Calculated properties

Within r2SCAN meta-GGA, an In atom (neighbours O at 2.15, 2.18, 2.20, 2.21, 2.38 and 2.40 Å; nearest metal Ga at 3.11 Å; 4.97 Å from the defect) at an O vacancy with one H 2.6 Å away (charge 0; as H on metal; the missing O was bonded to 2 In and 1 Ga; the metals nearest to the vacant site are Ga at 1.9 Å, In at 2.3 Å, In at 2.3 Å, Ga at 3.0 Å and In at 3.4 Å) in amorphous In-Ga-O with In:Ga = 3:1 (remark: not checked against measurements; a learned potential made the glass; this method's Ga and In couplings were 30 to 70% too small in two measured radicals; the isotropic part lacks core polarization; this form is never the stable one in HSE06) is found to have a ¹¹⁵In isotropic hyperfine coupling constant of 45.3 MHz, an A_min(¹¹⁵In) (hyperfine principal value of smallest magnitude) of 44.1 MHz, a ¹¹⁵In hyperfine coupling tensor principal component (intermediate in magnitude) of 44.8 MHz and a largest-magnitude principal value of the ¹¹⁵In hyperfine tensor of 47.0 MHz.
Within HSE06 on r2SCAN geometries, an In atom (neighbours O at 2.12, 2.13, 2.20, 2.29, 2.31 and 2.46 Å; nearest metal Ga at 3.15 Å; 2.14 Å from the defect) at an O vacancy (charge +1; the missing O was bonded to 2 In and 1 Ga; nearest metals Ga at 1.8 Å, In at 2.1 Å, In at 2.3 Å, In at 3.2 Å and Ga at 3.3 Å) in amorphous In-Ga oxide (In:Ga = 2:1) (remark: not checked against measurements; a learned potential made the glass; the structure isn't a minimum in HSE06; it may ionize in a larger cell; this method's Ga and In couplings were 30 to 70% too small in two measured radicals; the isotropic part lacks core polarization; this form is never the stable one in HSE06) is found to have a ¹¹⁵In isotropic hyperfine coupling constant of 771 MHz, an A_min(¹¹⁵In) (hyperfine principal value of smallest magnitude) of 750 MHz, a ¹¹⁵In hyperfine coupling tensor principal component (intermediate in magnitude) of 750 MHz and a largest-magnitude principal value of the ¹¹⁵In hyperfine tensor of 813 MHz.
Within LAK on r2SCAN geometries, an In atom (neighbours O at 2.06, 2.09, 2.16, 2.16 and 2.19 Å; nearest metal Zn at 2.99 Å; 4.42 Å from the defect) at an O vacancy with one H 3.0 Å away (charge 0; as H on metal; the missing O was bonded to 2 In and 2 Zn; the metals nearest to the vacant site are In at 1.8 Å, Zn at 2.1 Å, Zn at 2.1 Å, Zn at 2.5 Å and Zn at 3.4 Å) in amorphous oxide with a metal composition of In:Ga:Zn = 2:1:3 (remark: not checked against measurements; a learned potential made the glass; the structure isn't a minimum in HSE06; the isotropic part lacks core polarization; this form is never the stable one in HSE06) is found to have a ¹¹⁵In isotropic hyperfine coupling constant of 78.3 MHz, an A_min(¹¹⁵In) (hyperfine principal value of smallest magnitude) of 75.3 MHz, a ¹¹⁵In hyperfine coupling tensor principal component (intermediate in magnitude) of 75.8 MHz and a largest-magnitude principal value of the ¹¹⁵In hyperfine tensor of 83.8 MHz.
Within HSE06 on r2SCAN geometries, an In atom (neighbours O at 2.06, 2.07, 2.10, 2.15 and 2.34 Å; nearest metal Ga at 2.97 Å; 4.13 Å from the defect) at an O vacancy with one H 3.1 Å away (charge 0; as H on metal; the missing O was bonded to 1 In, 1 Ga and 2 Zn; the metals nearest to the vacant site are Zn at 1.9 Å, In at 2.2 Å, In at 2.4 Å, Ga at 2.7 Å and Ga at 3.4 Å) in amorphous oxide with a metal composition of In:Ga:Zn = 4:2:3 (remark: not checked against measurements; a learned potential made the glass; it may ionize in a larger cell; this method's Ga and In couplings were 30 to 70% too small in two measured radicals; the isotropic part lacks core polarization; this form is never the stable one in HSE06) is found to have a ¹¹⁵In isotropic hyperfine coupling constant of 121 MHz, an A_min(¹¹⁵In) (hyperfine principal value of smallest magnitude) of 117 MHz, a ¹¹⁵In hyperfine coupling tensor principal component (intermediate in magnitude) of 118 MHz and a largest-magnitude principal value of the ¹¹⁵In hyperfine tensor of 128 MHz.
An In atom (neighbours O at 2.10, 2.12, 2.23, 2.24 and 2.26 Å; nearest metal Ga at 3.11 Å; 1.98 Å from the defect) at an O vacancy with one H 3.6 Å away (charge 0; as H on metal; the missing O was bonded to 1 In, 1 Ga and 2 Zn; the metals nearest to the vacant site are In at 2.0 Å, In at 2.0 Å, Zn at 2.1 Å, Ga at 2.6 Å and Zn at 3.3 Å) in amorphous oxide with a metal composition of In:Ga:Zn = 1:1:2 was studied in LAK on r2SCAN geometries (remark: not checked against measurements; a learned potential made the glass; it may ionize in a larger cell; the isotropic part lacks core polarization; this form is never the stable one in HSE06), where its ¹¹⁵In isotropic hyperfine coupling constant equals 1343 MHz, its A_min(¹¹⁵In) (hyperfine principal value of smallest magnitude) equals 1297 MHz, its ¹¹⁵In hyperfine coupling tensor principal component (intermediate in magnitude) equals 1305 MHz and its largest-magnitude principal value of the ¹¹⁵In hyperfine tensor equals 1426 MHz.
Within HSE06 on r2SCAN geometries, an In atom (neighbours O at 2.10, 2.10, 2.13, 2.21 and 2.33 Å; nearest metal In at 2.99 Å; 1.94 Å from the defect) at an O vacancy with one H 3.0 Å away (charge 0; as H on metal; the missing O was bonded to 2 In, 1 Ga and 1 Zn; the metals nearest to the vacant site are In at 1.9 Å, In at 2.0 Å, In at 2.6 Å, In at 2.9 Å and In at 3.4 Å) in amorphous oxide with a metal composition of In:Ga:Zn = 2:3:1 (remark: not checked against measurements; a learned potential made the glass; the structure isn't a minimum in HSE06; this method's Ga and In couplings were 30 to 70% too small in two measured radicals; the isotropic part lacks core polarization; this form is never the stable one in HSE06) is found to have a ¹¹⁵In isotropic hyperfine coupling constant of 948 MHz, an A_min(¹¹⁵In) (hyperfine principal value of smallest magnitude) of 897 MHz, a ¹¹⁵In hyperfine coupling tensor principal component (intermediate in magnitude) of 899 MHz and a largest-magnitude principal value of the ¹¹⁵In hyperfine tensor of 1049 MHz.